DFT results

When the (110) surface plane of TiO2 (anatase) (5.4 Å thick) is calculated with DFT (PBE), the electron affinity is 4.44 eV. When TiO2 (anatase, I41/amd) is measured, the electron affinity is 3.9 eV.